r²SCAN gives monoclinic Zr2S3 (#12) a ρ_calc of 4.51 g cm⁻³, a crystal binding energy relative to isolated atoms of 5.92 eV per atom and an electronic DOS g(EF) of 0.469 per eV per atom. When Zr2S3 (cubic) is measured, the density is 4.29 g/cm³ (theoretical density).
r²SCAN gives monoclinic KNaTiO3 (#15) a ρ_calc of 3.07 g cm⁻³, an energy above the convex hull of competing phases of -18 meV per atom and a crystal binding energy relative to isolated atoms of 5.20 eV per atom.
r²SCAN predicts that AcB6 (Im-3m) has a ρ_calc of 6.78 g cm⁻³, an energy above the convex hull of competing phases of 575 meV per atom, a crystal binding energy relative to isolated atoms of 5.84 eV per atom and an electronic DOS g(EF) of 0.26 per eV per atom.
r2SCAN+rVV10 gives orthorhombic Li2CdTeI2 (#44) a ρ_calc of 4.22 g cm⁻³, an energy above the convex hull of competing phases of 78 meV per atom and a crystal binding energy relative to isolated atoms of 2.67 eV per atom.
r2SCAN+rVV10 predicts that monoclinic SnAs2S (#6) has a ρ_calc of 4.67 g cm⁻³ and a crystal binding energy relative to isolated atoms of 3.37 eV per atom.
r²SCAN predicts that tetragonal rubidium tetrafluoroborate (#141) has a ρ_calc of 3.22 g cm⁻³, an energy above the convex hull of competing phases of -295 meV per atom and a crystal binding energy relative to isolated atoms of 4.99 eV per atom.
r²SCAN gives hexagonal LaRh6Ge4 (#187) a ρ_calc of 10.04 g cm⁻³, an energy above the convex hull of competing phases of -41 meV per atom, a crystal binding energy relative to isolated atoms of 5.52 eV per atom and an electronic DOS g(EF) of 0.34 per eV per atom.
r²SCAN predicts that AgLuTe2 (P3m1) has a ρ_calc of 7.22 g cm⁻³, an energy above the convex hull of competing phases of 25 meV per atom and a crystal binding energy relative to isolated atoms of 3.92 eV per atom. When it is measured, the density is 8.06 g/cm³ (trigonal, CuScS2 type, X-ray).
r²SCAN gives orthorhombic CaPdCd2 (#63) a ρ_calc of 6.94 g cm⁻³, an energy above the convex hull of competing phases of -20 meV per atom, a crystal binding energy relative to isolated atoms of 2.61 eV per atom and an electronic DOS g(EF) of 0.50 per eV per atom.
r²SCAN predicts that orthorhombic BiCd2O2(AsO4) (#36) has a ρ_calc of 7.09 g cm⁻³, an energy above the convex hull of competing phases of -26 meV per atom and a crystal binding energy relative to isolated atoms of 3.84 eV per atom.
r2SCAN+rVV10 predicts that monoclinic KTa2S4 (#6) has a ρ_calc of 5.55 g cm⁻³, a crystal binding energy relative to isolated atoms of 5.57 eV per atom and an electronic DOS g(EF) of 0.287 per eV per atom.
r²SCAN predicts that LaMgSn (I4/mmm) has a ρ_calc of 5.38 g cm⁻³, an energy above the convex hull of competing phases of -39 meV per atom, a crystal binding energy relative to isolated atoms of 3.67 eV per atom and an electronic DOS g(EF) of 0.54 per eV per atom.
r²SCAN gives hexagonal ThCo2Ir3 (#191) a ρ_calc of 15.74 g cm⁻³, an energy above the convex hull of competing phases of 88 meV per atom, a crystal binding energy relative to isolated atoms of 6.52 eV per atom and an electronic DOS g(EF) of 0.89 per eV per atom.
r²SCAN predicts that KZn(SO4)F (P63) has a ρ_calc of 3.00 g cm⁻³, an energy above the convex hull of competing phases of 57 meV per atom and a crystal binding energy relative to isolated atoms of 4.12 eV per atom.
PBEsol predicts that hexagonal LuRu3B2 (#191) has a ρ_calc of 10.93 g cm⁻³ and an electronic DOS g(EF) of 0.57 per eV per atom.
r²SCAN gives TaNbS (P4/nmm) a ρ_calc of 9.79 g cm⁻³, an energy above the convex hull of competing phases of 1 meV per atom, a crystal binding energy relative to isolated atoms of 6.55 eV per atom and an electronic DOS g(EF) of 0.64 per eV per atom.
r²SCAN predicts that tetragonal ThBeGa2B (#107) has a ρ_calc of 8.52 g cm⁻³, an energy above the convex hull of competing phases of 295 meV per atom, a crystal binding energy relative to isolated atoms of 4.54 eV per atom and an electronic DOS g(EF) of 0.33 per eV per atom.
r2SCAN+rVV10 predicts that monoclinic lithium indium chloride (#12) has a ρ_calc of 2.82 g cm⁻³, an energy above the convex hull of competing phases of 21 meV per atom and a crystal binding energy relative to isolated atoms of 3.38 eV per atom.
r²SCAN gives tetragonal Nb5Ge3 a ρ_calc of 8.50 g cm⁻³, an energy above the convex hull of competing phases of 13 meV per atom, a crystal binding energy relative to isolated atoms of 6.02 eV per atom and an electronic DOS g(EF) of 0.45 per eV per atom. Experiment gives it a density of 8.55 g/cm³ (W5Si3 type, X-ray density).
r²SCAN predicts that cubic CaH2F2 (#205) has a ρ_calc of 2.95 g cm⁻³, an energy above the convex hull of competing phases of 140 meV per atom and a crystal binding energy relative to isolated atoms of 4.11 eV per atom.
r²SCAN gives orthorhombic KBa2Nb3O10 (#63) a ρ_calc of 5.15 g cm⁻³, an energy above the convex hull of competing phases of 13 meV per atom and a crystal binding energy relative to isolated atoms of 6.33 eV per atom.
PBE gives cubic Li2GaGe (#225) a ρ_calc of 4.18 g cm⁻³, an energy above the convex hull of competing phases of 58 meV per atom, a crystal binding energy relative to isolated atoms of 2.65 eV per atom and an electronic DOS g(EF) of 0.25 per eV per atom.
r2SCAN+rVV10 predicts that Cs2PtSe2 (Immm) has a ρ_calc of 6.52 g cm⁻³, an energy above the convex hull of competing phases of -72 meV per atom and a crystal binding energy relative to isolated atoms of 3.70 eV per atom.
r2SCAN+rVV10 predicts that tetragonal Cs3YF6 (#139) has a ρ_calc of 4.10 g cm⁻³, an energy above the convex hull of competing phases of 95 meV per atom and a crystal binding energy relative to isolated atoms of 4.73 eV per atom.
r2SCAN+rVV10 predicts that tetragonal AgAsOF4 (#82) has a ρ_calc of 4.95 g cm⁻³, an energy above the convex hull of competing phases of 104 meV per atom and a crystal binding energy relative to isolated atoms of 3.55 eV per atom.
r²SCAN gives rhombohedral Ag3F2 (#155) a ρ_calc of 6.91 g cm⁻³, a crystal binding energy relative to isolated atoms of 2.80 eV per atom and an electronic DOS g(EF) of 0.193 per eV per atom.
PBE gives rhombohedral RbNbMoO6 (#160) a ρ_calc of 4.69 g cm⁻³, an energy above the convex hull of competing phases of 140 meV per atom and a crystal binding energy relative to isolated atoms of 5.84 eV per atom.
PBE predicts that tetragonal ThRuC (#131) has a ρ_calc of 10.56 g cm⁻³, an energy above the convex hull of competing phases of 71 meV per atom, a crystal binding energy relative to isolated atoms of 7.25 eV per atom and an electronic DOS g(EF) of 0.61 per eV per atom.
r²SCAN gives orthorhombic ScAl3O6 (#21) a ρ_calc of 2.68 g cm⁻³ and a crystal binding energy relative to isolated atoms of 6.41 eV per atom.
r2SCAN+rVV10 predicts that CaIn2Te4 (I422) has a ρ_calc of 5.49 g cm⁻³, an energy above the convex hull of competing phases of 60 meV per atom and a crystal binding energy relative to isolated atoms of 3.29 eV per atom.
r²SCAN gives hexagonal Li4BaAl (#191) a ρ_calc of 2.06 g cm⁻³ and a crystal binding energy relative to isolated atoms of 2.02 eV per atom.
r²SCAN predicts that trigonal Li3Bi2ScS6 (#164) has a ρ_calc of 4.62 g cm⁻³, an energy above the convex hull of competing phases of 19 meV per atom and a crystal binding energy relative to isolated atoms of 3.81 eV per atom.